DFT results

## CuNi₃MnO₅ (space group Cm, no. 8)
r²SCAN+U results
theoretical E_g: 0.74 eV

## Li₂BeGeO₄ (space group I4̄, no. 82)
r²SCAN+rVV10 results
theoretical E_g: 5.37 eV